| formula | space group | system | method | remark | result | experiment |
|---|---|---|---|---|---|---|
| Au5Sn | P2/m, no. 10 | - | PBEsol | - | electronic DOS in a window of about ±0.2 eV centered on the Fermi energy 0.319 states/eV per atom; Hill shear modulus 18.49 GPa; E_Hill 53.17 GPa; ν_VRH 0.438; v_L (polycrystal) 3.134 km s⁻¹; S-wave velocity of the polycrystalline material 1.041 km s⁻¹ | Au5Sn (R3): Young's modulus = 62 GPa (resonance); Au5Sn (R32): Poisson's ratio = 0.4 |
| Pt2Pb3 | P-3m1, no. 164 | - | LDA | - | electronic DOS in a window of about ±0.2 eV centered on the Fermi energy 0.432 states/eV per atom; Hill shear modulus 16.28 GPa; E_Hill 46.05 GPa; C11 112.6 GPa; C12 84.23 GPa; C13 80.45 GPa | - |
| Ca2Ni4AgSb3 | P-4m2, no. 115 | - | HISS | - | electronic DOS in a window of about ±0.2 eV centered on the Fermi energy 0.374 states/eV per atom | - |
| Sr2Pt3AuSn4 | P-4m2, no. 115 | - | SOGGA | doubtful | electronic DOS in a window of about ±0.2 eV centered on the Fermi energy 0.398 states/eV per atom | - |
| PtLi8 | I4/mmm, no. 139 | - | r2SCAN | - | electronic DOS in a window of about ±0.2 eV centered on the Fermi energy 0.371 states/eV per atom | - |
| HfZr4In | Cmmm, no. 65 | - | vdW-DF3-opt2 | - | electronic DOS in a window of about ±0.2 eV centered on the Fermi energy 1.125 states/eV per atom | - |
| La3Cu2Li4 | C2/m | - | HSE06 | - | electronic DOS in a window of about ±0.2 eV centered on the Fermi energy 0.603 states/eV per atom | - |
| Ru2IrO6 | P-3m1, no. 164 | ε_biax = +1.6% in the (0001) plane, all other strains zero | HSEsol+SOC | - | electronic DOS in a window of about ±0.2 eV centered on the Fermi energy 0.236 states/eV per atom | - |
| La2Pd4Al3Si | P-4m2 | +2.4% biaxial strain in the (100) plane, other dimensions held | optB88-vdW | doubtful | electronic DOS in a window of about ±0.2 eV centered on the Fermi energy 0.634 states/eV per atom | - |
| VZrCN | P4mm, no. 99 | - | optB88-vdW | - | electronic DOS in a window of about ±0.2 eV centered on the Fermi energy 0.546 states/eV per atom | - |
| SmPt2Zn2 | P4/mmm, no. 123 | ε_biax = +1.6% in the (110) plane, all other strains zero | mTASK | - | electronic DOS in a window of about ±0.2 eV centered on the Fermi energy 1.152 states/eV per atom; degree of spin polarisation around E_F 78.41 % | - |
| U2W | I4/mmm, no. 139 | - | HSE03 | - | electronic DOS in a window of about ±0.2 eV centered on the Fermi energy 1.641 states/eV per atom; average band velocity magnitude at E_F 2.900 10⁵ m/s | - |
| NiZrGeAs | P4/nmm, no. 129 | - | vdW-DF-C09 | - | electronic DOS in a window of about ±0.2 eV centered on the Fermi energy 0.770 states/eV per atom; degree of spin polarisation around E_F -16.30 %; largest atomic spin magnetic moment 0.122 μ_B | - |
| Fe2P-type dipalladium silicide | - | -2% equibiaxial strain in (11-20) | LDA | - | electronic DOS in a window of about ±0.2 eV centered on the Fermi energy 0.203 states/eV per atom | - |
| LuNiC2 | P4/nmm, no. 129 | - | HSE06 | - | electronic DOS in a window of about ±0.2 eV centered on the Fermi energy 0.281 states/eV per atom; Hill shear modulus 97.72 GPa; E_Hill 249.6 GPa; C11 295.7 GPa; C12 149.3 GPa; C13 98.69 GPa | - |
| FePt6Ni | P4/mmm, no. 123 | +1% equibiaxial strain in (001) | WC | - | electronic DOS in a window of about ±0.2 eV centered on the Fermi energy 1.132 states/eV per atom; largest atomic spin magnetic moment 3.185 μ_B | - |
| Ru3NiSi4 | R3, no. 146 | - | PBEsol | - | electronic DOS in a window of about ±0.2 eV centered on the Fermi energy 0.660 states/eV per atom | - |
| TaTiSi | P-62m, no. 189 | - | PBEsol | - | electronic DOS in a window of about ±0.2 eV centered on the Fermi energy 0.843 states/eV per atom | - |
| Zr4SnC2Sb | P-6m2, no. 187 | at 9 GPa | PBEsol | - | electronic DOS in a window of about ±0.2 eV centered on the Fermi energy 0.425 states/eV per atom | - |
| Zr5IrGa2 | I4/mmm, no. 139 | - | PBEsol | - | electronic DOS in a window of about ±0.2 eV centered on the Fermi energy 0.729 states/eV per atom; Hill shear modulus 47.35 GPa; E_Hill 126.7 GPa; C11 206.1 GPa; C12 97.64 GPa; C13 105.7 GPa | - |
| ZrNbCrC | P-6m2, no. 187 | - | BEEF-vdW | - | electronic DOS in a window of about ±0.2 eV centered on the Fermi energy 1.062 states/eV per atom; degree of spin polarisation around E_F -0.61 %; largest atomic spin magnetic moment 0.908 μ_B | - |
| FeRu2Co2Pt4 | Cm, no. 8 | - | BEEF-vdW | - | electronic DOS in a window of about ±0.2 eV centered on the Fermi energy 1.352 states/eV per atom; degree of spin polarisation around E_F -8.73 %; largest atomic spin magnetic moment 2.840 μ_B | - |
| PbSn2ZnTe4 | P2/m | - | HSE06 | - | electronic DOS in a window of about ±0.2 eV centered on the Fermi energy 0.101 states/eV per atom | - |
| Ca2Ir4ZnSn3 | P-4m2, no. 115 | - | r2SCAN+rVV10 | - | electronic DOS in a window of about ±0.2 eV centered on the Fermi energy 0.387 states/eV per atom | - |